{"formula": "CuGa2AsS2", "sg": "I-4m2", "case": "-1% uniaxial strain along [100]", "xc": "HSE06", "calculated direct band gap [eV]": 1.143, "energy difference ΔE with respect to the unstrained lattice [meV atom⁻¹]": 0.728, "stress along the uniaxial loading direction (positive for tension) [GPa]": -1.157}
{"formula": "Ga2Te2BrI", "sg": "Cm", "xc": "DD-r2SCANH", "calculated direct band gap [eV]": 2.345}
{"formula": "AgYO2", "sg": "P63/mmc", "case": "16 GPa", "xc": "HSE06", "calculated direct band gap [eV]": 4.244}
{"formula": "Ge5SSe3Te", "sg": "R3m", "case": "+0.5% biaxial strain in the (0001) plane", "xc": "PBEsol", "calculated direct band gap [eV]": 0.322}
{"formula": "Al3P2Bi", "sg": "P-4m2", "case": "at the lattice parameters of Al3P2Sb", "xc": "PBEsol", "remark": "doubtful: the gap is so narrow that the bands may be crossed or inverted", "calculated direct band gap [eV]": 0.095}
{"formula": "Cd2Hg2ZnS5", "sg": "R3m", "xc": "r2SCAN", "calculated direct band gap [eV]": 0.603}
{"formula": "Al3CuP2Te2", "sg": "P-4m2", "xc": "HISS", "calculated direct band gap [eV]": 1.662}
{"formula": "InAg2AlO4", "sg": "P-3m1", "xc": "HSE06", "calculated direct band gap [eV]": 3.020}